* MgZnO2 (C222, #21): PET-MAD-S 1.6 (machine-learned potential) mean lattice thermal conductivity at 300 K 28.20 W/(m K), mean lattice thermal conductivity at 300 K with a single isotope of each element 30.08 W/(m K)
* Hf5Au (P4/mmm, #123): MACE-MPA-0 (machine-learned potential) elastic constant C44 63.57 GPa, Poisson's ratio (Hill average) 0.342, longitudinal speed of sound in a polycrystal 3.548 km/s, transverse speed of sound in a polycrystal 1.739 km/s, elastic Debye temperature 209.7 K
* Pd2AuZn3 (P4/mmm, #123), (001) in-plane biaxial strain of +0.5%: PET-OMAD-S (machine-learned potential) lowest optical phonon at the zone centre (negative if imaginary) 61.95 cm⁻¹
* MgYIr2Ga2 (P-3m1, #164): PET-OMat-S (machine-learned potential) shear modulus (Hill average) 44.99 GPa, Young's modulus (Hill average) 118.2 GPa, elastic constant C11 222.3 GPa, elastic constant C12 118.6 GPa, elastic constant C13 63.81 GPa, elastic constant C33 107.5 GPa
* Y4ZrAl5 (P4/mmm, #123): r2SCAN+rVV10 volume 22.4 Å³/atom
* ScSI (R-3m, #166), constrained to the YSI lattice: DD-RSH-CAM computed band gap 3.49 eV
* V3O4 (I4/mmm, #139): rVV10 (remark: doubtful) magnetic moment 0.21 μB/atom
* Pb3Si5Ge8 (R3m, #160), constrained to the Sn3Si5Ge8 lattice: r²SCAN density of states within about 0.4 eV of the Fermi level 0.127 states/eV per atom
* NbCoRuSi2 (I-4m2, #119): GGA-PBEsol volume 13.6 Å³/atom
* Ti4IrRh3Sb4 (P-43m): GGA-PBEsol bulk modulus 161 GPa
* ScHfRuCo (F-43m, #216): r²SCAN formation energy -0.55 eV/atom
* InAl2AsSb2 (Cm, #8): PET-MAD-S 1.6 (machine-learned potential) volume 29.0 Å³/atom
* VTaNbC3 (Imm2, #44): PET-OMat-S (machine-learned potential) shear modulus (Hill average) 172.9 GPa, Young's modulus (Hill average) 431.9 GPa, Poisson's ratio (Hill average) 0.249, longitudinal speed of sound in a polycrystal 7.428 km/s, transverse speed of sound in a polycrystal 4.296 km/s, elastic Debye temperature 645.2 K
* Ba2GaVO6 (Fm-3m, #225): GGA-PBEsol Poisson's ratio (Hill average) 0.262, longitudinal speed of sound in a polycrystal 6.632 km/s, transverse speed of sound in a polycrystal 3.767 km/s, elastic Debye temperature 542.9 K
* TaMoAs2 (Imm2, #44): SCAN+rVV10 volume 16.4 Å³/atom
* rhombohedral S (R-3, #148), under an applied pressure of 1 GPa: LDA lowest optical phonon at the zone centre (negative if imaginary) 128.3 cm⁻¹
* AsSb3Se3Te3 (Pm, #6): rVV10 formation energy -0.14 eV/atom
* CaAsO2Cl (P21/m, #11): LDA electron effective mass 0.73 m_e
* TaRh2Zn (I4/mmm, #139): PBEsol+DMFT largest lasting moment of a d shell in the paramagnet 0.000 μB, largest instantaneous moment of a d shell 1.194 μB, mass enhancement of the quasiparticles 1.049
* TiCu3 (Pm-3m): EAM (force field) volume 13.2 Å³/atom
* Mg4AsPN6 (Cm): LDA electron effective mass 0.36 m_e
* ScLuO3 (P-6m2): HSE computed band gap 3.28 eV
* Sc3In4Si2 (P-62m): GGA-PBEsol lowest optical phonon at the zone centre (negative if imaginary) 57.75 cm⁻¹, resistivity from phonons at 300 K (in the basal plane) 63.89 μΩ cm, resistivity from phonons at 300 K (along c) 109.4 μΩ cm, electron-phonon coupling constant λ 0.458, electrons' mean free path at 300 K 3.356 nm
* K2InH5 (P4/mmm, #123): HSE formation energy -0.06 eV/atom
* CsCl-type CoAl: PET-MAD-S 1.6 (machine-learned potential) volume 11.2 Å³/atom
* Ca3Pb6BiSb2 (C2/m, #12): GGA-PBEsol computed band gap 0.00 eV
* YPb2SbO6 (C2/m, #12): GGA-PBEsol computed band gap 2.21 eV
* InGaSe2 (C2/c, #15): MACE-MPA-0 (machine-learned potential) lowest optical phonon at the zone centre (negative if imaginary) 33.08 cm⁻¹
* InO (I4/mmm, #139), (001) in-plane biaxial strain of +2%: r²SCAN energy relative to the unstrained cell 7.791 meV/atom, mean in-plane stress, positive in tension 3.531 GPa
* Mg4Cd2Te3S3 (P1, #1): r2SCAN+D3(BJ)-ATM electron effective mass 0.22 m_e
* Cu2In (Cmcm, #63): r²SCAN density of states within about 0.2 eV of the Fermi level 0.266 states/eV per atom, Drude plasma energy (mean over directions) 7.863 eV, resistivity times mean free path, ρλ (mean over directions) 9.513 10⁻¹⁶ Ω m²
* IrCd2 (Fm-3m, #225), constrained to the IrIn2 lattice: HSE density of states within about 0.2 eV of the Fermi level 0.308 states/eV per atom, mean Fermi velocity 8.040 10⁵ m/s